DFT results

DFT-PBE run on HfSiO4 in F-43m, -1% biaxial strain in the (111) plane (remark: doubtful) finished: orientationally averaged effective hole mass (harmonic average) = 2.012 m_e
DFT-PBE run on ordered PbZr0.5Ti0.5O3 in Amm2, no. 38 (remark: doubtful) finished: orientationally averaged effective hole mass (harmonic average) = 0.613 m_e
DFT-r2SCAN run on GaAlB2N4 in Amm2, -1% uniaxial strain along [100] finished: orientationally averaged effective hole mass (harmonic average) = 0.627 m_e, ΔE vs. the undeformed cell = 1.389 meV per atom, uniaxial normal stress (compression negative) = -5.212 GPa
optB88-vdW run on scheelite-type NaO4I, -3% (001) biaxial strain (remark: doubtful) finished: orientationally averaged effective hole mass (harmonic average) = 4.712 m_e
DFT-PBEsol run on ordered In0.25Sc0.75N in Pmm2, no. 25 (remark: doubtful) finished: orientationally averaged effective hole mass (harmonic average) = 0.409 m_e
TASK run on ilmenite-type MgSnO3 in R-3, at 2.5 GPa finished: orientationally averaged effective hole mass (harmonic average) = 1.886 m_e
DFT-PBE run on Ca2TiGeN4 in I-4 finished: orientationally averaged effective hole mass (harmonic average) = 2.025 m_e
DFT-PBEsol run on ordered SrHf0.5Ti0.5O3 in Amm2, no. 38, -1.6% (001) biaxial strain (remark: doubtful) finished: orientationally averaged effective hole mass (harmonic average) = 1.361 m_e
AM05+U run on antiferrodistortive TiSrO3 (remark: doubtful) finished: orientationally averaged effective hole mass (harmonic average) = 1.578 m_e
DFT-PBE run on ordered ZnS0.25Se0.25Te0.5 in Pm, no. 6, at a pressure of 1.5 GPa (remark: doubtful) finished: orientationally averaged effective hole mass (harmonic average) = 0.416 m_e
optB88-vdW run on ordered In0.5Ga0.5S in P-6m2, no. 187 finished: orientationally averaged effective hole mass (harmonic average) = 0.279 m_e, G_Hill = 19.97 GPa, isotropic Young's modulus in the Voigt–Reuss–Hill (VRH) scheme = 50.25 GPa, stiffness matrix element C11 = 84.15 GPa, stiffness matrix element C12 = 27.59 GPa
DFT-PBEsol run on PbCdSe2 in R-3m, at 1 GPa (remark: doubtful: the gap is so narrow that the bands may be inverted) finished: orientationally averaged effective hole mass (harmonic average) = 0.396 m_e
vdW-DF-cx run on Zn2Na2CSe in P4mm, no. 99, uniaxial strain ε = +1.2% along [001] finished: orientationally averaged effective hole mass (harmonic average) = 0.702 m_e
DFT-PBE run on InSc2YN4 in I4/mmm, no. 139, uniaxial strain ε = -2.4% along [110] (remark: doubtful) finished: orientationally averaged effective hole mass (harmonic average) = 0.430 m_e
DFT (LDA) run on ZnSn7O8 in Pmm2, no. 25, -1.5% (001) biaxial strain finished: orientationally averaged effective hole mass (harmonic average) = 1.385 m_e
TPSS run on ordered Hf0.25Zr0.25Ti0.5O2 in P2, no. 3 finished: orientationally averaged effective hole mass (harmonic average) = 1.683 m_e
revPBE run on LaZrNO2 in Pmma (remark: doubtful) finished: orientationally averaged effective hole mass (harmonic average) = 0.608 m_e
DFT-PBE run on ordered In0.5Al1.5O3 in Cm, no. 8 finished: orientationally averaged effective hole mass (harmonic average) = 5.545 m_e
PBE+D3(BJ) run on ordered Hf0.5Ti0.5I4 in P2, no. 3, uniaxial strain ε = +1% along [100] finished: orientationally averaged effective hole mass (harmonic average) = 0.592 m_e, ΔE vs. the undeformed cell = 0.354 meV per atom, uniaxial normal stress (compression negative) = 0.319 GPa
DFT-PBE run on Tl3SbTe3 in R3m, no. 160 finished: orientationally averaged effective hole mass (harmonic average) = 0.780 m_e
DFT-PBEsol run on ordered Cd0.5Zn0.5Te in P3m1, no. 156 finished: orientationally averaged effective hole mass (harmonic average) = 0.182 m_e, G_Hill = 17.50 GPa, isotropic Young's modulus in the Voigt–Reuss–Hill (VRH) scheme = 46.43 GPa, stiffness matrix element C11 = 67.42 GPa, stiffness matrix element C12 = 33.88 GPa
vdW-DF-cx run on Ca3AsSb in Pmm2, +1% biaxial strain in the (001) plane (remark: doubtful) finished: orientationally averaged effective hole mass (harmonic average) = 0.673 m_e
DFT-PBEsol run on CTi3O8 in R3m, no. 160 finished: orientationally averaged effective hole mass (harmonic average) = 1.748 m_e
DFT (LDA) run on GeBi3SbTe7 in P3m1, -1.2% biaxial strain in the (0001) plane finished: orientationally averaged effective hole mass (harmonic average) = 0.144 m_e
mBJ run on InCd2AlO5 in P6_3/mmc, no. 194 finished: orientationally averaged effective hole mass (harmonic average) = 2.255 m_e
WC run on HgZn3S4 in P3m1, +1.12% shear strain between [1-100] and [11-20] finished: orientationally averaged effective hole mass (harmonic average) = 0.524 m_e
DFT (LDA) run on Mg2Cd4S3Se3 in P3m1, at 8 GPa finished: orientationally averaged effective hole mass (harmonic average) = 0.368 m_e
PBE+D3(BJ) run on t-Se, at a pressure of 2 GPa (remark: doubtful: the gap is so narrow that the bands may be inverted) finished: orientationally averaged effective hole mass (harmonic average) = 0.132 m_e; vs measured: Se (trigonal, P3121) at ambient pressure: hole mass 1.4 m_e (density-of-states)
DFT-PBE run on ordered Na0.8Li0.2Br in I4/mmm, no. 139 (remark: doubtful) finished: orientationally averaged effective hole mass (harmonic average) = 1.363 m_e
DFT-PBE run on Zn2CdTe3 in P3m1, no. 156, uniaxial strain ε = +2% along [1-100] finished: orientationally averaged effective hole mass (harmonic average) = 0.169 m_e, ΔE vs. the undeformed cell = 1.918 meV per atom, uniaxial normal stress (compression negative) = 0.979 GPa
DFT-r2SCAN run on ordered Cd0.5Zn0.5Sc2O4 in F-43m, no. 216, +4.5% shear deformation between [110] and [001] finished: orientationally averaged effective hole mass (harmonic average) = 1.019 m_e, ΔE vs. the undeformed cell = 6.488 meV per atom, σ_shear = 3.680 GPa
DFT-PBE run on AlBN2 in P-4m2, +1% biaxial strain in the (110) plane finished: orientationally averaged effective hole mass (harmonic average) = 0.690 m_e, ΔE vs. the undeformed cell = 2.240 meV per atom, mean in-plane normal stress in the tension-positive convention = 4.442 GPa